Computed values

r²SCAN+rVV10 run on bare amorphous InGaZnO4 surface, etch step *GaF2 + HF(g) → *GaF2-F + H (on 1 O) (HF splitting its H-F bond; once the site has reacted with 2 HF), cell area 1.16 nm² (remark: one patch of a glass that a learned potential made) finished: ZPE(TS) − ZPE(adsorbed state) = -0.07 eV, difference in zero-point vibrational energy between the transition state and the separated reactants = 0.03 eV, ZPE correction to E_ads before reaction = 0.09 eV
transition-state theory on HSE06-D3(BJ)//r²SCAN+rVV10 run on amorphous SiO2 with 4.1 OH/nm², HfI4 adsorbed on a full inhibitor layer of (dimethylamino)trimethylsilane (bound by SiMe3(NMe2) + H* → SiC3H9* + C2H7N; 2.8 per nm²), 10 Pa gas pressure, 1.45 nm² cell (remark: not checked against measurements; one patch of a glass that a learned potential made; the slab has a lower form; with estimated vibrations) finished: log10 θ_mol,eq (fractional, non-reactive) at 250 °C = -8.5